First-principles data

* ordered Sn₀.₅Ge₀.₅ (P6₃mc), +1.2% uniaxial strain along [0001]: GFN1-xTB (tight binding) energy relative to the unstrained cell 1.238 meV/atom, uniaxial stress, positive in tension 1.042 GPa
* AlN (aluminum nitride), +1.5% uniaxial strain along [11-20], other dimensions held: DFT-PBE energy relative to the unstrained cell 2.665 meV/atom, uniaxial stress, positive in tension 5.380 GPa
* MgZn₃SnO₆ (R3m), +1% uniaxial strain along [1-100], other dimensions held: DFT-PBE energy relative to the unstrained cell 0.643 meV/atom, uniaxial stress, positive in tension 2.000 GPa
* bcc iron, +2% biaxial strain in the (001) plane: PET-OMat-S (machine-learned potential) energy relative to the unstrained cell 6.275 meV/atom, mean in-plane stress, positive in tension 4.308 GPa
* Mo2Re2ZnAl (Cm), +2.4% biaxial strain in the (100) plane: PET-OMAD-S (machine-learned potential) energy relative to the unstrained cell 12.31 meV/atom, mean in-plane stress, positive in tension 5.640 GPa
* Hg₄GeS₆ (Cc), -0.75% biaxial strain in the (001) plane: PET-OMAD-S+D3(BJ) (machine-learned potential) energy relative to the unstrained cell 0.625 meV/atom, mean in-plane stress, positive in tension -0.588 GPa
* FeCoB2 (P21/m), +3% uniaxial strain along [100]: PET-OMat-S (machine-learned potential) energy relative to the unstrained cell 7.434 meV/atom, uniaxial stress, positive in tension 9.827 GPa
* spinel magnesium orthosilicate, +5.4% shear strain between [001] and [110]: rigid-ion Morse (force field) energy relative to the unstrained cell 9.446 meV/atom, shear stress 5.780 GPa